{"formula": "Pd2Si", "sg": "P-62m", "case": "random distribution of silicon vacancies, 5.8 per 100 lattice sites, or 17% of the Si sites", "xc": "DFT-PBEsol", "remark": "many defects may have changed form on relaxing; a cell changed shape, which a film might not allow", "minimum interatomic distance r_min for Si-Si pairs [angstrom]": 3.05, "shortest Si–Pd distance [angstrom]": 2.30, "minimum interatomic distance r_min for Pd-Pd pairs [angstrom]": 2.57}